{"formula": "MnOBr2 → MnOBr + Br (gas phase)", "xc": "ωB97M-V//ωB97X-D3(BJ)", "remark": "not checked against measurements; spin-contaminated", "bond dissociation energy at 0 K [eV]": 2.02}
{"formula": "gas-phase dissociation TeH(NHMe) → TeH + NHMe", "xc": "PBE0-D3(BJ)//ωB97X-D3(BJ)", "remark": "not checked against measurements", "bond dissociation energy at 0 K [eV]": 1.82}
{"formula": "gas-phase dissociation HfF4(NHMe2) → HfF4 + HNMe2", "xc": "r2SCAN-D4//ωB97X-D3(BJ)", "remark": "not checked against measurements", "bond dissociation energy at 0 K [eV]": 1.19}
{"formula": "loss of CO from Fe(CO)5 to give Fe(CO)4 in the gas phase", "xc": "PBE0-D3(BJ)//ωB97X-D3(BJ)", "remark": "not checked against measurements; the double hybrid and the other functionals disagree; a ground state's spin is unsure", "bond dissociation energy at 0 K [eV]": 1.58}
{"formula": "gas-phase dissociation SnMe(NMe2) → SnMe + NMe2", "xc": "r2SCAN-D4//ωB97X-D3(BJ)", "remark": "not checked against measurements", "bond dissociation energy at 0 K [eV]": 2.57}
{"formula": "the gas-phase dissociation MoOClBr → MoClBr + O", "xc": "B2GP-PLYP-D3(BJ)//ωB97X-D3(BJ)", "remark": "not checked against measurements", "bond dissociation energy at 0 K [eV]": 6.89}
{"formula": "gas-phase dissociation WCl5(SMe) → WCl5 + SMe", "xc": "r2SCAN-D4//ωB97X-D3(BJ)", "remark": "not checked against measurements", "bond dissociation energy at 0 K [eV]": 1.62}
{"formula": "gas-phase dissociation Nb(NtBu)H3 → NbH3 + NtBu", "xc": "ωB97M-V//ωB97X-D3(BJ)", "remark": "not checked against measurements; unsure, as CCSD(T) disagrees; a structure keeps a stray imaginary mode", "bond dissociation energy at 0 K [eV]": 5.77}
{"formula": "the gas-phase dissociation SeMeBr → SeBr + CH3", "xc": "PBE0-D3(BJ)//ωB97X-D3(BJ)", "remark": "not checked against measurements", "bond dissociation energy at 0 K [eV]": 2.52}
{"formula": "loss of CO from Ni(CO)4 to give Ni(CO)3 in the gas phase", "xc": "CCSD(T)//ωB97X-D3(BJ)", "remark": "not checked against measurements", "bond dissociation energy at 0 K [eV]": 1.31}
{"formula": "gas-phase dissociation Al(acac)3 → Al(acac)2 + acac", "case": "acac: acetylacetonato", "xc": "ωB97M-V//ωB97X-D3(BJ)", "remark": "not checked against measurements", "bond dissociation energy at 0 K [eV]": 4.59}
{"formula": "reaction NiCl(g) → Ni(g) + Cl(g)", "xc": "r2SCAN-D4//ωB97X-D3(BJ)", "remark": "not checked against measurements; the double hybrid and the other functionals disagree; an electronic state is unsure", "bond dissociation energy at 0 K [eV]": 3.80}
{"formula": "RuH2Cl → RuHCl + H (gas phase)", "xc": "B2GP-PLYP-D3(BJ)//ωB97X-D3(BJ)", "remark": "not checked against measurements; a species has a lower, rearranged form; a ground state's spin is unsure", "bond dissociation energy at 0 K [eV]": 2.49}
{"formula": "NbF3Cl2 → NbF2Cl2 + F (gas phase)", "xc": "B2GP-PLYP-D3(BJ)//ωB97X-D3(BJ)", "remark": "not checked against measurements", "bond dissociation energy at 0 K [eV]": 4.90}
{"formula": "ZrCl2(NH2) → ZrCl(NH2) + Cl (gas phase)", "xc": "r2SCAN-D4//ωB97X-D3(BJ)", "remark": "not checked against measurements; a ground state's spin is unsure", "bond dissociation energy at 0 K [eV]": 5.44}
{"formula": "ZrF2Cl2 → ZrFCl2 + F (gas phase)", "xc": "PBE0-D3(BJ)//ωB97X-D3(BJ)", "remark": "not checked against measurements", "bond dissociation energy at 0 K [eV]": 6.43}
{"formula": "ZrHF3 → ZrHF2 + F (gas phase)", "xc": "B2GP-PLYP-D3(BJ)//ωB97X-D3(BJ)", "remark": "not checked against measurements", "bond dissociation energy at 0 K [eV]": 6.83}
{"formula": "the gas-phase dissociation YHCl2 → YHCl + Cl", "xc": "PBE0-D3(BJ)//ωB97X-D3(BJ)", "remark": "not checked against measurements", "bond dissociation energy at 0 K [eV]": 5.29}
{"formula": "BBr2I → BBrI + Br (gas phase)", "xc": "B2GP-PLYP-D3(BJ)//ωB97X-D3(BJ)", "remark": "not checked against measurements", "bond dissociation energy at 0 K [eV]": 4.16}
{"formula": "gas-phase dissociation BuPO3H2 → CH2CH2P(O)(OH)2 + C2H5", "case": "parent molecule: butylphosphonic acid", "xc": "r2SCAN-D4//ωB97X-D3(BJ)", "remark": "not checked against measurements", "bond dissociation energy at 0 K [eV]": 3.33}
{"formula": "the gas-phase dissociation GeF3Cl → GeF2Cl + F", "xc": "ωB97M-V//ωB97X-D3(BJ)", "remark": "not checked against measurements", "bond dissociation energy at 0 K [eV]": 5.17}
{"formula": "the gas-phase dissociation AlCl3(NCMe) → AlCl3 + MeCN", "case": "NCMe: acetonitrile", "xc": "ωB97M-V//ωB97X-D3(BJ)", "remark": "not checked against measurements", "bond dissociation energy at 0 K [eV]": 1.22}
{"formula": "the gas-phase dissociation ZrCp2 → ZrCp + Cp", "xc": "r2SCAN-D4//ωB97X-D3(BJ)", "remark": "not checked against measurements; a ground state's spin is unsure", "bond dissociation energy at 0 K [eV]": 4.61}
{"formula": "PH(OH) → P(OH) + H (gas phase)", "xc": "PBE0-D3(BJ)//ωB97X-D3(BJ)", "remark": "not checked against measurements", "bond dissociation energy at 0 K [eV]": 3.03}